DFT results

Calculations on LiAg2 in No. 227 (under biaxial strain of +1% in the (001) plane) with DFT (PBE) yield a density of 6.171 g/cm³, a mean distance to the nearest neighbour of 2.908 Å, a shortest distance from Li to its first shell of neighbours of 3.210 Å, a longest distance from Li to its first shell of neighbours of 3.389 Å and a strain normal to the (001) plane of -1.225 %.
Calculations on ZrSbH3 in Cmcm with DFT (PBE) yield a density of 5.919 g/cm³, a mean distance to the nearest neighbour of 2.002 Å, a lattice constant a of 3.885 Å, a lattice constant b of 10.84 Å, a lattice constant c of 5.758 Å and a mean distance from the Sb site to its 2 nearest neighbours of 1.962 Å.
Calculations on Sc2Y2AlN5 in I4mm with DFT (PBE) yield a density of 4.840 g/cm³, a mean distance to the nearest neighbour of 2.160 Å, a lattice constant a of 3.311 Å, a lattice constant c of 22.83 Å and a mean distance from the Y site to its 6 nearest neighbours of 2.381 Å.
With DFT (PBE), we obtain for HfSi2O6 in No. 21 a density of 3.542 g/cm³, a mean distance to the nearest neighbour of 1.664 Å, a lattice constant a of 5.211 Å, a lattice constant b of 9.892 Å, a lattice constant c of 6.016 Å and a mean distance from the Hf site to its 4 nearest neighbours of 1.941 Å.